Simulation summary

crystal	symmetry	theory	remark	B_0 [GPa]
In2ZrF6 (indium zirconium fluoride)	P-3m1, No. 164	optB88-vdW	-	31
KTlO	R-3m	DFT (LDA)	-	28
KIrF6	R-3m	SevenNet-0 (machine-learned potential)	-	17
ordered Hg0.75Zn0.25Se	I-42m, No. 121	PET-MAD-S 1.6 (machine-learned potential)	-	50
ordered K0.5Rb1.5In2PbSn	I4mm, No. 107	MACE-MPA-0 (machine-learned potential)	-	13
Ga5 In1 Se3 Te3	Cm, No. 8	rVV10	-	26
Ge2 P1 Ta6	P-62m, No. 189	DFT-PBEsol	-	221
Ag1 O2 Sb1	C2/c, No. 15	MACE-MPA-0 (machine-learned potential)	doubtful: it relaxed to a cell whose proportions differ from the given one's by over 8%	27
intermetallic RhAu2Zn4	I4/mmm, No. 139	PET-OMat-S (machine-learned potential)	-	114
Os2O5	C2/m	PET-OMat-S (machine-learned potential)	-	110
intermetallic BaSrSn	F-43m, No. 216	DFT-PBEsol	-	24
Al1 Ga2 N1 P2	I-4m2, No. 119	PET-OMAD-S (machine-learned potential)	-	103
AgLiSn2Br6 (silver lithium tin bromide)	R3, No. 146	DFT-PBEsol	-	21
Mg4PdAl	I422	EAM (force field)	-	59
IrCu3	Pm-3m	DFT-HSE06	-	189
CsNa2InCl6	R3	DFT-PBEsol	-	15
intermetallic Fe2Ni3Pd	P4/mmm, No. 123	SevenNet-l3i5 (machine-learned potential)	-	200
HfRuNiSi2 (hafnium ruthenium nickel silicide)	I-4m2, No. 119	PET-OMat-S (machine-learned potential)	-	186
Mo4Pt	R-3m	PET-OMat-S (machine-learned potential)	-	239
CsCl-type ZrRu	-	PET-OMAD-S (machine-learned potential)	-	184
BeHgMg2Se4 (beryllium mercury magnesium selenide)	R3m, No. 160	MACE-MPA-0 (machine-learned potential)	-	50
BaAgAuSiSe4	C2	DFT-PBEsol	-	36
Ga2In2N3As	Cm	DFT-PBEsol	-	107
HfSn2S5Se	Cm	rVV10	-	35